Calculated properties

compound & symmetry & system & theory & remark & azimuthally averaged tensile surface stress [N/m] \\
\hline
MgBeSe$_2$ & I$\bar{4}$2d & (102) face, Se-terminated, with Mg$_2$Be$_2$Se$_2$ beneath & r2SCAN meta-GGA & - & 0.2 \\
InGeTe$_2$ & R$\bar{3}$m & (10$\bar{1}$4) face, InGeTe$_2$-terminated, with InGeTe$_2$ beneath & r2SCAN+rVV10 & - & 0.8 \\
half-Heusler TiRhSb & - & (100) face, terminated by a half layer of Rh, with TiSb beneath & r2SCAN meta-GGA & - & 1.6 \\
BaPr2ZnO5 & I4/mcm & (112) surface, ending in half a plane of Zn2O2 over O & r2SCAN meta-GGA & 4f levels left out & 0.6 \\
Ba$_3$GeO$_5$ & P4/ncc & (001) face, terminated by a half layer of Ba, with O beneath & r2SCAN meta-GGA & - & 0.1 \\
Ge4Se3S & Pmn21 & (010) surface, ending in Ge2SeS over Ge2Se2 & r2SCAN meta-GGA & - & 0.6 \\
CuMo$_3$S$_4$ & P$\bar{1}$ & (010) face, Cu-terminated, with S beneath & r2SCAN meta-GGA & - & -0.9 \\
CuTiSn$_2$S$_5$ & Cmc2$_1$ & (010) face, Sn-terminated, with S, S, TiS and Sn beneath & r2SCAN+rVV10 & - & 0.7 \\
Ba$_2$ZnS$_3$ & Pnma & (001) face, Ba-terminated, with S beneath & r2SCAN+rVV10 & - & -0.3 \\
beta-WB & Cmcm & (001) surface, ending in WB over WB & r2SCAN meta-GGA & - & 3.9 \\
HoH2 & Fm-3m & (110) surface, ending in HoH2 over HoH2 & r2SCAN meta-GGA & - & 0.6 \\
Cu$_2$HfTe$_3$ & C2/m & (40$\bar{1}$) face, Te-terminated, with Cu beneath & r2SCAN meta-GGA & - & 0.1 \\
Ca$_2$Pd$_2$In & C2/c & (11$\bar{1}$) face, In-terminated, with Ca beneath & r2SCAN meta-GGA & - & 0.9 \\
L21 Pd$_2$MnSn & - & (110) face, Pd$_2$MnSn-terminated, with Pd$_2$MnSn beneath & r2SCAN meta-GGA & - & 2.1 \\
Zr$_2$Pd$_2$Au & Cmcm & (100) face, Pd-terminated, with Zr beneath & r2SCAN meta-GGA & - & 3.6 \\
AuInO$_2$ & R$\bar{3}$m & (01$\bar{1}$5) face, terminated by a half layer of Au, with O beneath & r2SCAN meta-GGA & - & 0.4 \\
PuPt & Cmcm & (010) face, Pu-terminated, with Pt beneath & r2SCAN meta-GGA & - & 1.7 \\
K2GeAs2 & Ibam & (010) surface, ending in K over As & r2SCAN+rVV10 & - & 0.3 \\
Nb$_2$Se$_9$ & P$\bar{1}$ & (1$\bar{1}$0) face, Se-terminated, with Se and Se beneath & r2SCAN+rVV10 & - & 0.1 \\
K$_2$PdAs$_2$ & Cmcm & (110) face, K-terminated, with As beneath & r2SCAN+rVV10 & - & 0.2 \\
Sc$_5$SiSe$_5$ & C2/m & (001) face, terminated by a half layer of Se, with ScSe beneath & r2SCAN meta-GGA & - & 0.4 \\
Y$_2$BiO$_5$ & P2$_1$/c & (21$\bar{1}$) face, terminated by a half layer of Y, with 2 O (out of YO$_2$), Bi (out of YBi), 2 O (out of YO$_2$), O, Bi, Y (out of YO$_2$), 2 O, Y (out of YBi), Y (out of YO$_2$), 2 O, O, a half layer of Y and O beneath & r2SCAN meta-GGA & - & 0.9 \\
YNiSi$_2$ & Cmcm & (100) face, YNiSi$_2$-terminated, with YNiSi$_2$ beneath & r2SCAN meta-GGA & - & 1.8 \\
hexagonal La(OH)3 & P63/m & (11-20) surface, ending in 2 H over O and O & r2SCAN meta-GGA & - & 0.5 \\